DFT results

Hg2Al3InTe8 (space group C2) by PBE+D3(BJ) (remark: doubtful: it includes the strain energy of another functional's geometry) → ΔH$_{mix}$ relative to HgAl$_{2}$Te$_{4}$ (I$\bar{4}$) and HgIn$_{2}$Te$_{4}$ (I$\bar{4}$) 4.244 meV/atom